Compound; Space group; System; Method; Remark; Result
NiSi2; Fm-3m; randomly placed Si atoms on Ni sites, 2.9 per 100 lattice sites, or 9% of the Ni sites, atoms at rest, averaged over directions; r2SCAN + Kubo-Greenwood on PBEsol geometries; not checked against measurements; "residual resistivity 46.8 μΩ cm; residual resistivity per defect concentration 16 μΩ cm per % of sites"
CuAl; C2/m; antisite disorder, long-range order parameter 0.90, where 1 is ordered and 0 random, atoms at rest, averaged over directions; r2SCAN + Kubo-Greenwood on PBEsol geometries; "not checked against measurements; over 15% unsure, as the sampled cells differ"; residual resistivity 11.3 μΩ cm
Al3Ni2; P-3m1; randomly distributed O interstitials, 3.0 per 100 lattice sites, begun on the site that a DFT search chose, atoms at rest, averaged over directions; LDA + Kubo-Greenwood on PBEsol geometries; "not checked against measurements; the interstitials may not be on their most stable site; another site could change it twofold or more; many interstitials left their starting site"; "residual resistivity 48.7 μΩ cm; residual resistivity per defect concentration 16 μΩ cm per % of sites"
AlCu3; Pmmn; site-exchange disorder, long-range order parameter 0.75, where 1 is ordered and 0 random, atoms at rest, averaged over directions; PBEsol + Kubo-Greenwood; not checked against measurements; residual resistivity 11.7 μΩ cm
Rh20Al80 in amorphous form; -; melt-quenched, atoms at rest; LDA + Kubo-Greenwood on PBEsol geometries; "the same calculation in r2SCAN missed its lab check on glasses; a learned potential made the glass"; residual resistivity 128 μΩ cm
Al3Ti; I4/mmm; site-exchange disorder, D022 structure, long-range order parameter 0.50, where 1 is ordered and 0 random, atoms at rest, averaged over directions; PBEsol + Kubo-Greenwood; "not checked against measurements; a cell changed shape, which a film might not allow"; residual resistivity 145 μΩ cm
Al3V; I4/mmm; random vacancies on the V sublattice, D022 structure, 6.2 per 100 lattice sites, or 25% of the V sites, atoms at rest, averaged over directions; PBEsol + Kubo-Greenwood; "not checked against measurements; unreliable and perhaps mostly an artifact, as the method gives even the perfect crystal a sizable resistivity; the host has few or slow carriers, so it may be off severalfold"; "residual resistivity 324 μΩ cm; residual resistivity per defect concentration 52 μΩ cm per % of sites"
ZrN in amorphous form; -; melt-quenched, atoms at rest; PBEsol + Kubo-Greenwood; "the same calculation in r2SCAN missed its lab check on glasses; the true value may be far higher, owing to localization; a learned potential made the glass"; residual resistivity 314 μΩ cm
Si2Ti; Fddd; randomly distributed N interstitials, 11.9 per 100 lattice sites, atoms at rest, averaged over directions; LDA + Kubo-Greenwood on PBEsol geometries; "not checked against measurements; a cell changed shape, which a film might not allow"; "residual resistivity 163 μΩ cm; residual resistivity per defect concentration 14 μΩ cm per % of sites"
CoSi; P213; randomly placed interstitial N atoms, 6.2 per 100 lattice sites, atoms at rest, averaged over directions; PBEsol + Kubo-Greenwood; "not checked against measurements; unreliable and perhaps mostly an artifact, as the method gives even the perfect crystal a sizable resistivity; the host has few or slow carriers, so it may be off severalfold; run without spin, though such a defect may be magnetic"; "residual resistivity 402 μΩ cm; residual resistivity per defect concentration 64 μΩ cm per % of sites"
WSi2 in amorphous form; -; melt-quenched, atoms at rest; PBEsol + Kubo-Greenwood; "the same calculation in r2SCAN missed its lab check on glasses; the true value may be far higher, owing to localization; such Si-rich glasses come out far too low; not fully relaxed; a learned potential made the glass"; residual resistivity 289 μΩ cm
RhAl; Pm-3m; randomly placed Rh atoms on Al sites, 2.8 per 100 lattice sites, or 6% of the Al sites, atoms at rest, averaged over directions; LDA + Kubo-Greenwood on PBEsol geometries; not checked against measurements; "residual resistivity 117 μΩ cm; residual resistivity per defect concentration 41 μΩ cm per % of sites"
CoAl; Pm-3m; randomly placed interstitial O atoms, 2.8 per 100 lattice sites, atoms at rest, averaged over directions; PBEsol + Kubo-Greenwood; "not checked against measurements; the interstitials may not be on their most stable site; another site could change it twofold or more"; "residual resistivity 98.5 μΩ cm; residual resistivity per defect concentration 35 μΩ cm per % of sites"
Cu; Fm-3m; randomly distributed Al_Cu substitutional defects, 12.0 per 100 lattice sites, atoms at rest, averaged over directions; LDA + Kubo-Greenwood on PBEsol geometries; not checked against measurements; "residual resistivity 8.7 μΩ cm; residual resistivity per defect concentration 0.72 μΩ cm per % of sites"
CW; P-6m2; randomly distributed H_C substitutional defects, 5.9 per 100 lattice sites, or 12% of the C sites, atoms at rest, averaged over directions; PBEsol + Kubo-Greenwood; "not checked against measurements; the extrapolation to zero broadening is over 20% unsure"; "residual resistivity 115 μΩ cm; residual resistivity per defect concentration 20 μΩ cm per % of sites"
NTi; Fm-3m; randomly distributed Si_Ti substitutional defects, 2.9 per 100 lattice sites, or 6% of the Ti sites, atoms at rest, averaged over directions; PBEsol + Kubo-Greenwood; not checked against measurements; "residual resistivity 28.5 μΩ cm; residual resistivity per defect concentration 9.9 μΩ cm per % of sites"
TiC; Fm-3m; randomly placed C vacancies, 12.0 per 100 lattice sites, or 24% of the C sites, atoms at rest, averaged over directions; LDA + Kubo-Greenwood on PBEsol geometries; not checked against measurements; "residual resistivity 209 μΩ cm; residual resistivity per defect concentration 17 μΩ cm per % of sites"
Mo5Si3 in amorphous form; -; melt-quenched, atoms at rest; LDA + Kubo-Greenwood on PBEsol geometries; "the same calculation in r2SCAN missed its lab check on glasses; a learned potential made the glass"; residual resistivity 160 μΩ cm
ScSi; Cmcm; randomly placed Si atoms on Sc sites, 6.2 per 100 lattice sites, or 12% of the Sc sites, atoms at rest, averaged over directions; r2SCAN + Kubo-Greenwood on PBEsol geometries; "not checked against measurements; many defects may have changed form on relaxing"; "residual resistivity 102 μΩ cm; residual resistivity per defect concentration 16 μΩ cm per % of sites"
Al3Sc; Pm-3m; site-exchange disorder, long-range order parameter 0.74, where 1 is ordered and 0 random, atoms at rest, averaged over directions; r2SCAN + Kubo-Greenwood on PBEsol geometries; not checked against measurements; residual resistivity 88.1 μΩ cm
Al3Zr; I4/mmm; antisite disorder, D023 structure, long-range order parameter 0.00, where 1 is ordered and 0 random, atoms at rest, averaged over directions; LDA + Kubo-Greenwood on PBEsol geometries; "not checked against measurements; the lattice partly rebuilt itself on relaxing; a cell changed shape, which a film might not allow"; residual resistivity 129 μΩ cm
SiTi; Pnma; randomly distributed Ti_Si substitutional defects, 3.1 per 100 lattice sites, or 6% of the Si sites, atoms at rest, averaged over directions; r2SCAN + Kubo-Greenwood on PBEsol geometries; "not checked against measurements; may be somewhat high, as the method gives the perfect crystal a resistivity too; the host has few or slow carriers, so it may be off severalfold; run without spin, though such a defect may be magnetic"; "residual resistivity 156 μΩ cm; residual resistivity per defect concentration 50 μΩ cm per % of sites"
Si2Zr; Cmcm; random vacancies on the Si sublattice, 5.9 per 100 lattice sites, or 9% of the Si sites, atoms at rest, averaged over directions; r2SCAN + Kubo-Greenwood on PBEsol geometries; not checked against measurements; "residual resistivity 203 μΩ cm; residual resistivity per defect concentration 35 μΩ cm per % of sites"
NTa; Fm-3m; random vacancies on the Ta sublattice, 5.8 per 100 lattice sites, or 12% of the Ta sites, atoms at rest, averaged over directions; LDA + Kubo-Greenwood on PBEsol geometries; "not checked against measurements; the perfect host distorts too; part may come from the host's own distortion"; "residual resistivity 98.2 μΩ cm; residual resistivity per defect concentration 17 μΩ cm per % of sites"